Simulation summary

| crystal | symmetry | method | result |
|---|---|---|---|
| rhombohedral CrCl₃ | R3̄ | r²SCAN+U+rVV10 | mean local plus induced spin moment per Cr atom 3 μ_B |
| LaIrPtIn₅ | Imm2 | r2SCAN | Fermi-level density of states g(E_F) in the presence of SOC 0.29 per eV per atom |
| C₂₂H₁₇P | P2₁ | r²SCAN+rVV10 | distance between the nearest carbon and hydrogen atoms 1.08 Å; distance between nearest carbon atoms 1.37 Å; distance between the nearest carbon and phosphorus atoms 1.81 Å |
| AgTa₃O₈ | Ibam | r2SCAN | b-axis hole mass m_h,b 2.3 m_e; hole effective mass along a 5.6 m_e; m_h* (∥ c) 6.0 m_e |